{"compound": "MnSe₃₆W₁₇", "space_group": "Amm2", "method": "r2SCAN+rVV10", "remark": "the magnetic order is undecided", "net magnetic moment μ [μB per atom]": 0.0}
{"compound": "B2 HfRu", "space_group": "Pm-3m", "method": "r2SCAN+rVV10", "net magnetic moment μ [μB per atom]": 0.0}